| Crystal | Space group | Theory | Magnetic moment per atom [μ_B/atom] |
|---|---|---|---|
| RhZn intermetallic | No. 221 | r2SCAN | 0.00 |